{"compound": "ruthenium aluminide (RuAl)", "space_group": "Pm3̄m", "system": "random distribution of Ag on the Ru sublattice, c = 2.8/100 per lattice site, or 6% relative to Ru sites only, static ions, directional average", "method": "r2SCAN + Kubo-Greenwood on PBEsol geometries", "residual electrical resistivity [μΩ-cm]": 11.1, "ratio of residual resistivity ρ0 to defect content [μΩ cm per % of sites]": 3.9}
{"compound": "aluminum (Al)", "space_group": "Fm3̄m", "system": "random distribution of Ge on the Al sublattice, defect-to-lattice-site ratio 5.8:100, frozen ions, orientationally averaged", "method": "LDA + Kubo-Greenwood on PBEsol geometries", "residual electrical resistivity [μΩ-cm]": 3.7, "ratio of residual resistivity ρ0 to defect content [μΩ cm per % of sites]": 0.64}